When the reaction NbF5* → NbF4* + F* on Si-terminated NbSi2(10-12) precovered with 5.2 I per nm² (1.53 nm² cell) is calculated with harmonic transition-state theory on optB88-vdW//rev-vdW-DF2 (remark: the same calculation in rev-vdW-DF2 missed its lab check on clean surfaces' barriers; any barrier to entering the layer is left out; the saddle is mainly another motion than the bond's breaking; may be too fast, as any rise to the separated fragments isn't counted), the log10 of the reaction probability per collision from the gas (300 °C, if the layer doesn't block it) is -1.6. We ran r²SCAN on an O atom (bonded to 1 In and 3 Zn; 2.67 Å from the defect) at an O vacancy holding two H (charge +2; as one H on metal and a hydroxyl; the missing O was bonded to 1 In and 3 Zn; nearest metals Zn at 1.9 Å, Zn at 2.0 Å, In at 2.2 Å, Zn at 2.2 Å and Zn at 2.8 Å) in amorphous In-Zn oxide (In:Zn = 1:2) (remark: not checked against measurements; a learned potential made the glass; without the cell's charged background, about 0.2 eV higher per unit of positive charge; with the core hole its sign may differ) and found that its initial-state O 1s binding-energy shift (relative to its element's mean in the defect-free film) is 0.41 eV and its initial-state O 1s binding-energy shift (relative to the same atom without the defect) is 0.33 eV. We ran r2SCAN ΔSCF on r2SCAN+rVV10 geometries on an O atom (in CO; bonded to C) of the adsorbed product of the step Ni(CO)4 → Ni(CO)3* + CO* on bare Ir(111) surface (surface concentration Γ = 0.98 nm⁻²) (remark: not checked against measurements; the product may have lower forms) and found that its core-level O 1s binding-energy shift (relative to O bonded to C in gaseous Ni(CO)4, after adding the adsorbate-free surface's work function) is -2.64 eV, its initial-state part of the O 1s shift (relative to O bonded to C in gaseous Ni(CO)4, after adding the adsorbate-free surface's work function) is -0.02 eV and its final-state (screening) part of the O 1s shift (relative to O bonded to C in gaseous Ni(CO)4, after adding the adsorbate-free surface's work function) is -2.62 eV. We ran HSE on O replacing S in ordered GeSe<sub>0.25</sub>S<sub>0.75</sub> (P-1, #2) (alloy with ordered site occupancy, 2i crystallographic site with 3 adjacent germanium atoms, 2.43 Å away on average) (remark: a charge may not be stable; a further charge may be stable) and found that its highest stable charge is 0.00 e and its lowest stable charge is -2 e. We ran r²SCAN on a Zn atom (bonded to 4 O; 2.71 Å from the defect) at interstitial H (charge -1; as a hydroxyl; nearest metals Zn at 2.5 Å, Zn at 2.6 Å, Ga at 2.6 Å, Zn at 2.7 Å and Zn at 3.0 Å) in amorphous multicomponent oxide with In, Ga and Zn cations in a mole ratio of 5:1:6 (remark: not checked against measurements; a learned potential made the glass; it may ionize in a larger cell; metals trap two of the electrons, and in HSE06 such forms are almost never as stable as charge +1; includes a lasting rearrangement of the glass; without the cell's charged background, about 0.2 eV higher per unit of positive charge; with the core hole its sign may differ) and found that its initial-state Zn 1s binding-energy shift (relative to its element's mean in the defect-free film) is 0.08 eV and its initial-state Zn 1s binding-energy shift (relative to the same atom without the defect) is 0.46 eV. When interstitial H (charge 0; as H on metal; nearest metals Zn at 1.7 Å, Zn at 1.8 Å, Ga at 3.1 Å, Zn at 3.4 Å and Ga at 3.6 Å) in amorphous InGaZnO4 of low density (5.53 g/cm³) is calculated with HSE (remark: not checked against measurements; a learned potential made the glass; the structure isn't a minimum in HSE06), the energy relative to the mean of the two neighbouring charge states (positive if this form is never stable, counting only the hydride at -1) is 2.39 eV. We ran r2SCAN+rVV10 on the reaction S-H* + Si2Cl6 → S-Si(SiCl3)Cl2* + HCl (first ligand exchange; SiCl3 = trichlorosilyl) on Ge(100)-(2×1), with one SH and one H on each dimer, and every SH on the same side of the row (1.28 nm² cell) and found that its zero-point correction to the activation barrier (from the adsorbed state) is -0.02 eV, its zero-point correction to the transition-state energy (relative to the separated reactants) is -0.01 eV, its zero-point correction to the adsorption energy before reaction is 0.01 eV and its zero-point correction to the reaction energy (from the separated reactants to the separated products) is -0.04 eV. When dissolved Mg in RhSi (Pnma) (rich limits set by the pure elements or spontaneous vacancies, ignoring other compounds) is calculated with optB86b-vdW on r2SCAN geometries (remark: not checked against measurements), the equilibrium activation energy of diffusion as an interstitial, from its most stable site (Rh-rich) is 3.53 eV and the equilibrium activation energy of diffusion as an interstitial, from its most stable site (Si-rich) is 3.01 eV. We ran PBEsol ΔSCF on r2SCAN+rVV10 geometries on an O atom (bonded to C) of intact adsorbed CO on fluorinated monoclinic HfO2(001), with 7.6 bridging F per nm² (coverage 0.95 per nm²) (remark: not checked against measurements; one of several forms of this termination; the surface is metastable, as it has a lower form; less sure, as electrons probably drifted into a level that the hole pulls down) and found that its core-level O 1s binding-energy shift (relative to O bonded to C in gaseous CO) is -1.36 eV. We ran r²SCAN on a B–P defect pair (B<sub>Si</sub>–P<sub>Si</sub>) in hafnon (hafnium(IV) silicate) (charge 0, Cs symmetry, local vibrational mode: the 4th highest of 6, in a phonon gap) (remark: its lab check passed, but had no case like this) and found that its isotope shift of the harmonic wavenumber (¹⁰B in place of ¹¹B at the defect's B) is 26.3 cm-1. We ran rev-vdW-DF2 on the reaction Al(CH3)(Cp)* → Al(Cp)* + CH3* on Al/Ru-terminated RuAl(110) and found that its Al-C distance in the transition state (breaking bond) is 2.51 Å, its magnitude of the transition state's imaginary frequency (rigid slab) is 155 cm-1, its net Bader charge on the adsorbate in the transition state is 0.14 e and its zero-point correction to the forward barrier is -0.02 eV. When an O atom (neighbours Ga at 1.87 Å (which has 4 O), Zn at 1.94 Å (3 O), Zn at 2.11 Å (4 O), In at 2.26 Å (5 O); 2.51 Å from the defect) at an O vacancy with one H 2.1 Å away (charge 0; as H on metal; the missing O was bonded to 1 In, 1 Ga and 2 Zn; the metals nearest to the vacant site are Zn at 1.6 Å, Zn at 1.9 Å, In at 2.2 Å, Ga at 3.0 Å and Ga at 3.5 Å) in amorphous multicomponent oxide with In, Ga and Zn cations in a mole ratio of 1:1:2 is calculated with LAK on r2SCAN geometries (remark: a learned potential made the glass; it may ionize in a larger cell; this form is never the stable one in HSE06), the net s spin on the atom (in its PAW sphere) is 0.003 electrons and the net p spin on the atom (in its PAW sphere) is 0.029 electrons. We ran LAK on r2SCAN geometries on an O atom (bonded to 1 Ga and 3 Zn; 2.84 Å from the defect) at an O vacancy with one H 3.5 Å away (charge -1; as H on metal; the missing O was bonded to 2 Ga and 1 Zn; the metals nearest to the vacant site are Ga at 1.3 Å, Ga at 1.8 Å, Zn at 2.1 Å, Ga at 3.2 Å and Ga at 3.5 Å) in gallium zinc oxide (amorphous, 2 Ga per 1 Zn) (remark: such values missed their lab check; a learned potential made the glass; metals trap two of the electrons) and found that its quadrupole coupling C_Q of ¹⁷O is 1.95 MHz. We ran r2SCAN+rVV10 on the etch step (*C)2(*CH)CH + HCl(g) → (*C)2(*CH)CCl + H2(g) (HCl replacing H) on diamond(100)-(2×1), with one H on each dimer atom (1.01 nm² cell) (remark: its k-points omit Γ, so the gap may be too wide) and found that its highest occupied level of the slab (before the step, relative to vacuum) is -4.66 eV, its lowest unoccupied level of the slab (before the step, relative to vacuum) is -0.30 eV and its highest occupied level of the slab (after the step, with any gaseous product gone, relative to vacuum) is -5.06 eV. When the Fd-3m silicon host with titanium impurities at 3.12% occupancy of the Si site (1.5×10²¹ cm⁻³) (neutral dopants arranged periodically, cell fixed to the undoped r2SCAN cell) is calculated with r²SCAN (remark: not checked against measurements), the calculated change in the band gap from the dopants' lattice strain alone is 0.025 eV. We ran r2SCAN+rVV10 on the reaction Ge-Ge + H2 → Ge-H + H-Ge of one molecule with one Ge-Ge bond in amorphous-phase GeSe (for a typical Ge–Ge bond of 2.72 Å, with 2 Se and 1 Ge neighbors on the attacked atom and 2 Se and 2 Ge on the leaving atom, whose other bonds make angles of 114°, 115° and 127° with this bond) (remark: this method missed its lab check on reaction energies; a learned potential made the glass) and found that its reaction energy (from the free gas and the empty glass, negative if favourable) is 0.53 eV.